Computed values

Compound, Symmetry, Case, Method, Surface energy [J/m²]
Ti3TaW4, Cmm2, "(010) surface, 9.0 Å film", PET-OMAD-S (machine-learned potential), 2.6
Ba4SbBr5(110), No. 12, 19.0 Å thick, DFT-r2SCAN, 0.3